DFT results

According to r²SCAN, the Al(2p) photoemission peak of monoclinic YAl7N8 in Cm, monoclinic (reference: aluminium, in space group 225) has a BE relative to the VBM of 71.81 eV, a XPS chemical shift of -0.89 eV, an initial-state contribution to the core-level shift of -2.64 eV and a core-hole screening contribution to the binding energy shift of 1.74 eV. According to r²SCAN, monoclinic BaTeF6 in C2/m, monoclinic (remark: has imaginary modes; without LO-TO splitting) has a top zone-centre optical mode of 548 cm⁻¹. At the HSE06 + spin-orbit coupling level, holes in Ca2InNbO6 in P21/c shows an absolute Seebeck coefficient S(T = 600 K) at doping level N = 1e+18 cm⁻³ of 849 uV/K, an absolute Seebeck coefficient S(T = 600 K) at doping level N = 1e+19 cm⁻³ of 651 uV/K, an absolute Seebeck coefficient S(T = 600 K) at doping level N = 1e+20 cm⁻³ of 453 uV/K and an absolute Seebeck coefficient S(T = 600 K) at doping level N = 1e+21 cm⁻³ of 255 uV/K. According to r²SCAN, RhVO4 in Cmcm (at 600 K) has a phonon thermal conductivity in the a direction inside one 100 nm grain of 7.7 W/m-K, an intragrain lattice thermal conductivity along b for a grain size of 100 nm of 7.4 W/m-K and an intragranular κ_lat along the c axis (grain size 100 nm) of 11 W/m-K.